| formula | space group | case | functional | remark | result | lab value |
|---|---|---|---|---|---|---|
| CdCu3Ni4O48V16 | C2 | - | HSE06 | the magnetic order is undecided | net magnetic moment μ 0.15 μB per atom | - |
| HfN2Ta | P4/mmm | - | r2SCAN | - | net magnetic moment μ 0.00 μB per atom | - |
| Li5ICl4 | R-3m | - | HSE06 | - | calculated minimum direct band gap 4.23 eV | - |
| TiTaRu2 | Fm-3m | compare: mixture | PBEsol | - | V0 (PBEsol) 14.83 Å^3/atom; PBEsol formation enthalpy ΔHf at 0 K -0.529 eV/atom | - |
| InS4Zr2 | Cm | - | r2SCAN+rVV10 | - | net magnetic moment μ 0.00 μB per atom | - |
| BiGePr(130) slab | Cmcm | - | r2SCAN+rVV10 | - | WF 3.70 eV | - |
| Nb4RuTa4(20-3) slab | C2/m | - | r2SCAN | - | WF 3.62 eV | - |
| HgPb3 | P4/mmm | - | r2SCAN+rVV10 | - | net magnetic moment μ 0.00 μB per atom | - |
| O11Sr4Zr4 | Pm | B interstitial defect | r2SCAN | - | binding energy of a single interstitial B atom -1.97 eV; excess volume of the cell with one added B atom over the pristine cell 11.4 Å3; change in total magnetic moment of the cell on adding one B atom 3 Bohr magnetons | - |
| Al2Ca3N4 | C2/c | - | r2SCAN+rVV10 | - | crystal density 3.23 g/cc; energy relative to the most stable decomposition products -13 meV per atom; E_coh per atom 5.09 eV/atom | Al2Ca3N4 (monoclinic, first polymorph): density = 3.097 g/cm³ (single crystal, calculated from X-ray cell) |
| Bi2CdTe4(0001) slab | R-3m | - | r2SCAN+rVV10 | - | E_surf 0.16 J m-2 | - |
| IrO16Sn11Sr4 | P1 | - | r2SCAN | - | modulus of rigidity 20 GPa; Young's modulus (Y) 52 GPa | - |
| Mo2O8Zr | Pmn21 | - | r2SCAN | - | heat of formation -2.53 eV/atom | - |
| Sc2In4O9 | P-3c1 | interstitial Ag | the study of a defect (r2SCAN, against HSE06's band edges) | - | defect formation energy E_f (EF at midgap, most favorable chemical potentials) 3.08 eV; interstitial formation energy at mid-gap (elemental reference) 3.08 eV | - |
| B6Nb5 | Cmmm | calcium dissolved at low concentration | r2SCAN | - | ΔH_sol(Ca) 1.15 eV; solution energy of Ca referenced to its chemical potential at saturation 1.15 eV; Ca-induced volume change per dopant atom 5.0 Å3 | - |
| Co6Ge2Si(011) slab | Amm2 | - | r2SCAN | - | WF 4.62 eV | - |